Computed values

1. Au5Cu2 (space group C2/c): r2SCAN meta-GGA density of electronic states g(E) within roughly 0.4 eV on either side of the Fermi level 0.294 states/eV per atom